compound; case; method; remark; result
amorphous InGaZnO4 (cooled at 3 K/ps); defect-free; LAK on r²SCAN geometries; "such values missed their lab check, which had only other elements; a learned potential made the glass"; "¹¹⁵In C_Q magnitude averaged over sites and over 7 quenched models 206 MHz; mean ¹¹⁵In NQCC magnitude (C_Q, lowest of 7 quenched configurations) 179 MHz; maximum over 7 quenched structures of the average absolute quadrupolar coupling C_Q for ¹¹⁵In 225 MHz; scatter (1σ) of the mean size of the quadrupole coupling C_Q of ¹¹⁵In (over 7 quenched samples) 14 MHz"
amorphous In-Ga-Zn oxide (In:Ga:Zn = 2:2:1); 28 In atoms, defect-free, quenched sample 2; HSE06 on r²SCAN geometries; "such values missed their lab check, which had only other elements; a learned potential made the glass"; "absolute indium-115 quadrupolar coupling C_Q averaged over all indium atoms 218 MHz; ¹¹⁵In QCC C_Q (mean magnitude over the 14 atoms with an oxygen coordination number of 5) 223 MHz; ¹¹⁵In QCC C_Q (mean magnitude over the 11 atoms with an oxygen coordination number of 6) 199 MHz"